Compound; Space group; Method; d(log moment)/d(log volume); Inverse volume compressibility [GPa]
MgMn₂Pd₅; I4/mmm; r2SCAN; 0.35; 139
Fe₈Zn; I4/mmm; r2SCAN; 0.56; 164
Y₃S₂; R3̄m; r2SCAN; -0.33; 76.6
Sr₂N₂F; C2/c; r2SCAN; 0.26; 54.9
La₄MgGa; Pm; r2SCAN; 4.00; 34.5
Ca₂LaY; P4mm; r2SCAN; 0.79; 23.2
V2NiPt3; Pmm2; r2SCAN; 9.65; 244
Hf₃Co₂NiGa₃; P6̄2m; r2SCAN; 3.20; 159
Co2NiPt6; Fmmm; r2SCAN; 0.38; 242
GdRhIn; P-62m; r2SCAN; 0.04; 103
MgInF₆; Fm3̄m; r2SCAN; 0.04; 72.4
Mn2IrTe6; P-31m; r2SCAN+rVV10; 0.63; 38.6
SrBiPtO₆; P312; r2SCAN; 0.06; 83.4
CoZn₂Al₆; P6̄2m; r2SCAN; 0.30; 94.6
HfCoRh₄Zn₂; P4/mmm; r2SCAN; 0.48; 203
ScCrRh₄Ga₂; P4/mmm; r2SCAN; 0.73; 192
Mg₃NbFe₈; R3m; r2SCAN; 0.98; 108
MnPd₅Sn; P4/mmm; r2SCAN; 0.20; 144
MnRh₄Al₅; P4/mmm; r2SCAN; 1.79; 174
Ti5Mn4Fe; P4/mmm; r2SCAN; 4.97; 65.8
FeSn4; P4/mmm; r2SCAN; 0.81; 60.7
TiV6Cr2; C2/m; r2SCAN; 17.4; 122
NbVTe4; P2/m; r2SCAN+rVV10; 0.41; 28.7
NiIr₃; Imm2; r2SCAN; 1.23; 322